We ran DFT-r2SCAN on orthorhombic AsRuSb (space group Pmn2$_{1}$) and found that its stiffness coefficient c$_{11}$ is 233 GPa, its stiffness coefficient c$_{12}$ is 92.8 GPa, its stiffness coefficient c$_{13}$ is 37.6 GPa, its stiffness coefficient c$_{22}$ is 278 GPa, its stiffness coefficient c$_{23}$ is 93.5 GPa and its stiffness coefficient c$_{33}$ is 335 GPa.
When orthorhombic magnesium hafnate (MgHfO$_{3}$) (space group Pnma) is calculated with DFT-r2SCAN, the stiffness coefficient c$_{44}$ is 99.3 GPa, the stiffness coefficient c$_{55}$ is 102 GPa and the stiffness coefficient c$_{66}$ is 79.4 GPa.